First-principles data

O vacancy near the interface between monoclinic HfO<sub>2</sub>(001) and amorphous SiO<sub>2</sub>, HfO<sub>2</sub> on top, 5.9 Å from interface 2 on the m-HfO<sub>2</sub> side, 3-fold Hf-coordinated site; HSE (remark: one site in one model; this method missed its lab check); defect level (-1/-2) measured from the valence band edge of monoclinic HfO<sub>2</sub> 5.56 eV; (-1/-2) defect level below E<sub>C</sub> of monoclinic HfO<sub>2</sub> 0.12 eV; Fermi level above the amorphous SiO<sub>2</sub> VBM at which charge states -1 and -2 have equal formation energy 6.15 eV; trap depth below the conduction band of amorphous SiO<sub>2</sub>, -1/-2 transition 1.32 eV